First-principles data

crystal, symmetry, functional, result
Sc₆PdZn₅, Cmmm, r2SCAN meta-GGA, formation energy -0.49 eV atom⁻¹
Ti₂TaW, Imma, r2SCAN meta-GGA, average volume per atom 17.0 Å3/atom